Crystal  Case  Functional  Remark  Result
gaseous HfMeCl⁺  doublet, cation of: chloro(methyl)hafnium  ωB97X-D3(BJ)  -  Hf-C distance 2.117 Å; Hf-Cl distance 2.243 Å; C-Hf-Cl angle 104 degrees
reactant complex of the gas-phase reaction HfCpCl3 + SiH3OH → Hf(OSiH3)Cl3 + CpH  singlet; second reactant: a molecular model of a lone silanol, in its smallest model; surface modeled: silica  ωB97X-D3(BJ)  -  Hf-C distance (bond that the reaction breaks) 2.47 Å; Hf-C Mayer bond order (bond that the reaction breaks) 1.89; H-O distance (bond that the reaction breaks) 0.97 Å; H-O Mayer bond order (bond that the reaction breaks) 0.89; Hf-O distance (bond that the reaction forms) 2.30 Å; Hf-O Mayer bond order (bond that the reaction forms) 0.36
gaseous Hf(CH2tBu)Cl3  name: trichloro(neopentyl)hafnium  ωB97X-D3(BJ)  -  Hf-C distance (center to ligand) 2.178 Å; Hf-Cl distance (center to ligand) 2.334 Å; smallest C-Hf-Cl angle 103 degrees; largest C-Hf-Cl angle 111 degrees; smallest Cl-Hf-Cl angle 110 degrees; largest Cl-Hf-Cl angle 114 degrees
product complex of the gas-phase reaction Hf(CH3O)3Cp + HOSiH2OSiH2OH → Hf(OSiH2OSiH2OH)(CH3O)3 + CpH  singlet; path: direct proton transfer from the second OH; second reactant: a molecular model of a pair of neighbouring silanols; surface modeled: silica  ωB97X-D3(BJ)  -  Hf-C distance (bond that the reaction breaks) 4.22 Å; Hf-C Mayer bond order (bond that the reaction breaks) 0.00; H-O distance (shorter bond that the reaction breaks) 3.15 Å; H-O Mayer bond order (shorter bond that the reaction breaks) 0.00; H-O distance (longer bond that the reaction breaks) 3.33 Å; H-O Mayer bond order (longer bond that the reaction breaks) 0.00
reactant complex of the gas-phase reaction Hf(CH3)2Cp2 + Si(OH)(OSiH3)3 → Hf(CH3)Cp2(OH) + Si(CH3)(OSiH3)3  singlet; second reactant: a molecular model of a lone silanol; surface modeled: silica  ωB97X-D3(BJ)  -  Hf-C distance (bond that the reaction breaks) 2.28 Å; Hf-C Mayer bond order (bond that the reaction breaks) 0.98; Si-O distance (bond that the reaction breaks) 1.62 Å; Si-O Mayer bond order (bond that the reaction breaks) 1.34; Hf-O distance (bond that the reaction forms) 4.03 Å; Hf-O Mayer bond order (bond that the reaction forms) 0.02
gas-phase reaction HfCpCl3 + Si(OH)(OSiH3)3 → Hf(OSi(OSiH3)3)Cl3 + CpH  second reactant: a molecular model of a lone silanol; surface modeled: silica  ωB97X-D3(BJ)  -  Hf-C distance (reacting bond in the first reactant) 2.47 Å; Hf-C Mayer bond order (reacting bond in the first reactant) 1.82; Hirshfeld charge on the Hf in the first reactant 0.56 e; H-O distance (reacting bond in the second reactant) 0.96 Å; H-O Mayer bond order (reacting bond in the second reactant) 0.93
the transition state of the gas-phase reaction Hf(CH3)2Cp2 + cyclo[OSiH2OSiH2OSiH2] → Hf(OSiH2OSiH2OSiH2CH3)(CH3)Cp2  singlet path; second reactant: a molecular model of a siloxane ring of three Si; surface modeled: silica  ωB97X-D3(BJ)  -  Hf-C distance (breaking bond) 2.53 Å; Hf-C Mayer bond order (breaking bond) 0.54; Si-O distance (breaking bond) 1.71 Å; Si-O Mayer bond order (breaking bond) 0.82; Hf-O distance (forming bond) 2.28 Å; Hf-O Mayer bond order (forming bond) 0.27
the transition state of the gas-phase reaction Hf(CH3O)3Cp + cyclo[OSiH2OSiH2OSiH2] → Hf(OSiH2OSiH2OSiH2(cyclo[CHCHCHCHCH]))(CH3O)3  singlet path; second reactant: a molecular model of a siloxane ring of three Si; surface modeled: silica  ωB97X-D3(BJ)  -  Hf-C distance (breaking bond) 2.55 Å; Hf-C Mayer bond order (breaking bond) 0.57; Si-O distance (breaking bond) 1.87 Å; Si-O Mayer bond order (breaking bond) 0.65; Hf-O distance (forming bond) 2.14 Å; Hf-O Mayer bond order (forming bond) 0.50
gaseous Hf(vinyl)(OMe)3⁻  doublet, anion of: trimethoxo(vinyl)hafnium  ωB97X-D3(BJ)  the ion is at best metastable  Hf-C distance (center to ligand) 2.292 Å; Hf-O distance (center to ligand) 1.990 Å; smallest C-Hf-O angle 92 degrees; largest C-Hf-O angle 116 degrees; smallest O-Hf-O angle 96 degrees; largest O-Hf-O angle 160 degrees
gaseous HfEt(NMe2)⁻  doublet, anion of: (dimethylamido)(ethyl)hafnium  ωB97X-D3(BJ)  more diffuse functions might bind the anion more  Hf-C distance (center to ligand) 2.237 Å; Hf-N distance 2.068 Å; C-Hf-N angle 130 degrees